First-principles data

Within PBEsol, ScNi₃Al₄ [Im-3m, no. 229] is found to have a ΔHf of -0.3 eV per atom.
Within BEEF-vdW, NbAgCo₂Ni₂ [Imm2, no. 44] is found to have a ΔHf of 0.0 eV per atom.
Ga₇P₃Bi₂Sb₂ [R3m, no. 160] was studied in MS1 (remark: doubtful: it includes the strain energy of another functional's geometry), where its ΔHf equals -0.1 eV per atom.
RhCoAl₂ [Fm-3m, no. 225] was studied in LDA, where its ΔHf equals -0.9 eV per atom.